Computed values

| crystal | space group | functional | result |
|---|---|---|---|
| BeO₆P₂ | P2₁/c, #14 | DFT-r2SCAN | rms displacement at 298 K (O, a) 0.106 Å; rms displacement at 298 K (O, b) 0.103 Å; rms displacement at 298 K (O, c) 0.106 Å |
| Ba₃GeS₅ | Pnma, #62 | r2SCAN+rVV10 | rms displacement at 298 K (Ba, a) 0.111 Å; rms displacement at 298 K (Ba, b) 0.103 Å; rms displacement at 298 K (Ba, c) 0.119 Å; rms displacement at 298 K (Ge, a) 0.094 Å; rms displacement at 298 K (Ge, b) 0.088 Å; rms displacement at 298 K (Ge, c) 0.092 Å |
| GaO₆Y₃ | Cmc2₁, #36 | DFT-r2SCAN | rms displacement at 298 K (Y, a) 0.064 Å; rms displacement at 298 K (Y, b) 0.066 Å; rms displacement at 298 K (Y, c) 0.063 Å; rms displacement at 298 K (Ga, a) 0.074 Å; rms displacement at 298 K (Ga, b) 0.067 Å; rms displacement at 298 K (Ga, c) 0.058 Å |
| Cs3MnO3 | P-1 | r2SCAN+U | rms displacement at 298 K (Cs, a) 0.143 Å; rms displacement at 298 K (Cs, b) 0.140 Å; rms displacement at 298 K (Cs, c) 0.146 Å; rms displacement at 298 K (Mn, a) 0.102 Å; rms displacement at 298 K (Mn, b) 0.115 Å; rms displacement at 298 K (Mn, c) 0.115 Å |
| BeCd₃O₄ | Pmn2₁, #31 | DFT-r2SCAN | rms displacement at 298 K (O, a) 0.097 Å; rms displacement at 298 K (O, b) 0.097 Å; rms displacement at 298 K (O, c) 0.103 Å |
| Fe5SiB2 | I4/mcm | DFT-r2SCAN | rms displacement at 298 K (Fe, c) 0.063 Å; rms displacement at 298 K (Fe, perpendicular to c) 0.061 Å; rms displacement at 298 K (Si, c) 0.060 Å; rms displacement at 298 K (Si, perpendicular to c) 0.062 Å; rms displacement at 298 K (B, c) 0.072 Å; rms displacement at 298 K (B, perpendicular to c) 0.066 Å |
| AlO₄VZn | Imma, #74 | r2SCAN+U | rms displacement at 298 K (V, a) 0.061 Å; rms displacement at 298 K (V, b) 0.058 Å; rms displacement at 298 K (V, c) 0.056 Å; rms displacement at 298 K (O, a) 0.065 Å; rms displacement at 298 K (O, b) 0.068 Å; rms displacement at 298 K (O, c) 0.068 Å |
| AsErSe | Pnma, #62 | DFT-r2SCAN | rms displacement at 298 K (Se, a) 0.080 Å; rms displacement at 298 K (Se, b) 0.071 Å; rms displacement at 298 K (Se, c) 0.072 Å |
| AsMgO₆Pt | P3̄1c, #163 | DFT-r2SCAN | rms displacement at 298 K (O, c) 0.076 Å; rms displacement at 298 K (O, perpendicular to c) 0.069 Å |
| MgRuO4 | P21/c | DFT-r2SCAN | rms displacement at 298 K (Mg, a) 0.076 Å; rms displacement at 298 K (Mg, b) 0.081 Å; rms displacement at 298 K (Mg, c) 0.076 Å; rms displacement at 298 K (Ru, a) 0.067 Å; rms displacement at 298 K (Ru, b) 0.067 Å; rms displacement at 298 K (Ru, c) 0.069 Å |
| IrNiO₆Pt | P3̄1c, #163 | r2SCAN+U | rms displacement at 298 K (O, c) 0.078 Å; rms displacement at 298 K (O, perpendicular to c) 0.071 Å |
| As₂Cu₃O₈ | P1̄, #2 | DFT-r2SCAN | rms displacement at 298 K (O, a) 0.094 Å; rms displacement at 298 K (O, b) 0.104 Å; rms displacement at 298 K (O, c) 0.099 Å |
| 9R-BaMnO₃ | - | r2SCAN+U | rms displacement at 298 K (Ba, c) 0.091 Å; rms displacement at 298 K (Ba, perpendicular to c) 0.074 Å; rms displacement at 298 K (Mn, c) 0.056 Å; rms displacement at 298 K (Mn, perpendicular to c) 0.060 Å; rms displacement at 298 K (O, c) 0.079 Å; rms displacement at 298 K (O, perpendicular to c) 0.080 Å |
| Ag₂O₇Ru₂ | C2/m, #12 | DFT-r2SCAN | rms displacement at 298 K (Ag, a) 0.127 Å; rms displacement at 298 K (Ag, b) 0.134 Å; rms displacement at 298 K (Ag, c) 0.139 Å; rms displacement at 298 K (Ru, a) 0.087 Å; rms displacement at 298 K (Ru, b) 0.136 Å; rms displacement at 298 K (Ru, c) 0.123 Å |
| FrLuMo₂O₈ | P3̄m1, #164 | r2SCAN+U | rms displacement at 298 K (Fr, c) 0.135 Å; rms displacement at 298 K (Fr, perpendicular to c) 0.182 Å; rms displacement at 298 K (Lu, c) 0.134 Å; rms displacement at 298 K (Lu, perpendicular to c) 0.093 Å; rms displacement at 298 K (Mo, c) 0.117 Å; rms displacement at 298 K (Mo, perpendicular to c) 0.101 Å |
| CuZn2GaS4 | I-42m | DFT-r2SCAN | rms displacement at 298 K (S, c) 0.088 Å; rms displacement at 298 K (S, perpendicular to c) 0.088 Å |
| CaO₄Ru | P1̄, #2 | DFT-r2SCAN | rms displacement at 298 K (Ca, a) 0.097 Å; rms displacement at 298 K (Ca, b) 0.088 Å; rms displacement at 298 K (Ca, c) 0.087 Å; rms displacement at 298 K (Ru, a) 0.075 Å; rms displacement at 298 K (Ru, b) 0.075 Å; rms displacement at 298 K (Ru, c) 0.081 Å |
| Li₂O₂Pd | Immm, #71 | DFT-r2SCAN | rms displacement at 298 K (O, a) 0.070 Å; rms displacement at 298 K (O, b) 0.091 Å; rms displacement at 298 K (O, c) 0.075 Å |
| CrF₅K₂O | Cmcm, #63 | r2SCAN+U | rms displacement at 298 K (O, a) 0.233 Å; rms displacement at 298 K (O, b) 0.133 Å; rms displacement at 298 K (O, c) 0.195 Å; rms displacement at 298 K (F, a) 0.174 Å; rms displacement at 298 K (F, b) 0.180 Å; rms displacement at 298 K (F, c) 0.162 Å |
| Rh2O3(III)-type In₂O₃ | - | DFT-r2SCAN | rms displacement at 298 K (In, a) 0.062 Å; rms displacement at 298 K (In, b) 0.065 Å; rms displacement at 298 K (In, c) 0.065 Å; rms displacement at 298 K (O, a) 0.072 Å; rms displacement at 298 K (O, b) 0.076 Å; rms displacement at 298 K (O, c) 0.075 Å |
| Bi3GaS6 | Cmc21 | r2SCAN+rVV10 | rms displacement at 298 K (S, a) 0.106 Å; rms displacement at 298 K (S, b) 0.108 Å; rms displacement at 298 K (S, c) 0.103 Å |
| Ba2(BO3)Br | P-3m1 | DFT-r2SCAN | rms displacement at 298 K (Br, c) 0.120 Å; rms displacement at 298 K (Br, perpendicular to c) 0.132 Å |
| Al₂LuNi | Cmcm, #63 | DFT-r2SCAN | rms displacement at 298 K (Al, a) 0.075 Å; rms displacement at 298 K (Al, b) 0.087 Å; rms displacement at 298 K (Al, c) 0.070 Å |
| Y2TiVO6 | P21/c | r2SCAN+U | rms displacement at 298 K (V, a) 0.059 Å; rms displacement at 298 K (V, b) 0.057 Å; rms displacement at 298 K (V, c) 0.058 Å; rms displacement at 298 K (O, a) 0.076 Å; rms displacement at 298 K (O, b) 0.074 Å; rms displacement at 298 K (O, c) 0.079 Å |
| MgO₂Zn | P3m1, #156 | DFT-r2SCAN | rms displacement at 298 K (Mg, c) 0.081 Å; rms displacement at 298 K (Mg, perpendicular to c) 0.082 Å; rms displacement at 298 K (Zn, c) 0.071 Å; rms displacement at 298 K (Zn, perpendicular to c) 0.091 Å; rms displacement at 298 K (O, c) 0.075 Å; rms displacement at 298 K (O, perpendicular to c) 0.083 Å |
| 4H-S₂Sn | - | r2SCAN+rVV10 | rms displacement at 298 K (Sn, c) 0.151 Å; rms displacement at 298 K (Sn, perpendicular to c) 0.078 Å; rms displacement at 298 K (S, c) 0.135 Å; rms displacement at 298 K (S, perpendicular to c) 0.093 Å |
| CoLaO₆Se | P312, #149 | r2SCAN+U | rms displacement at 298 K (O, c) 0.085 Å; rms displacement at 298 K (O, perpendicular to c) 0.079 Å |
| ZnPtTeO6 | P42nm | DFT-r2SCAN | rms displacement at 298 K (O, c) 0.062 Å; rms displacement at 298 K (O, perpendicular to c) 0.083 Å |
| O₁₁Tb₂Te₄ | C2/c, #15 | DFT-r2SCAN | rms displacement at 298 K (Tb, a) 0.069 Å; rms displacement at 298 K (Tb, b) 0.076 Å; rms displacement at 298 K (Tb, c) 0.082 Å; rms displacement at 298 K (Te, a) 0.081 Å; rms displacement at 298 K (Te, b) 0.081 Å; rms displacement at 298 K (Te, c) 0.080 Å |
| Gd₂Mo₂O₇ | I4₁/a, #88 | r2SCAN+U | rms displacement at 298 K (Gd, c) 0.083 Å; rms displacement at 298 K (Gd, perpendicular to c) 0.082 Å; rms displacement at 298 K (Mo, c) 0.054 Å; rms displacement at 298 K (Mo, perpendicular to c) 0.055 Å; rms displacement at 298 K (O, c) 0.078 Å; rms displacement at 298 K (O, perpendicular to c) 0.078 Å |
| SnNbMoO6 | P42nm | r2SCAN+U | rms displacement at 298 K (Sn, c) 0.052 Å; rms displacement at 298 K (Sn, perpendicular to c) 0.061 Å; rms displacement at 298 K (Nb, c) 0.053 Å; rms displacement at 298 K (Nb, perpendicular to c) 0.062 Å; rms displacement at 298 K (Mo, c) 0.051 Å; rms displacement at 298 K (Mo, perpendicular to c) 0.056 Å |
| hexagonal BaBr₂ | P6̄2m, #189 | r2SCAN+rVV10 | rms displacement at 298 K (Ba, c) 0.132 Å; rms displacement at 298 K (Ba, perpendicular to c) 0.128 Å; rms displacement at 298 K (Br, c) 0.139 Å; rms displacement at 298 K (Br, perpendicular to c) 0.137 Å |